Simulation summary

Compound; Method; Remark; Segregation energy relative to the same defect in bulk CoSi2 (negative = favourable) [eV]
diffusion of the pair of substitutional Cu and a vacancy on Si sites along the Σ11 (113)[1-10] symmetric tilt grain boundary in fluorite CoSi2; DFT-PBEsol; not checked against measurements; -3.01